DFT results

- β-Si$_3$N$_4$ (P6$_3$/m, #176), P substitutional on Si adjacent to a B substitutional on Si, charge +1, spin 1/2, about C1 symmetry, nucleus: N with 1 B at 1.71 Å and 2 Si at 1.82 Å, with the most spin: HSE06 principal ¹⁴N hyperfine value (smallest in size) -4.42 MHz, principal ¹⁴N hyperfine value (middle in size) -4.59 MHz, principal ¹⁴N hyperfine value (largest in size) 104 MHz, core-polarization part of the isotropic ¹⁴N hyperfine coupling -36.6 MHz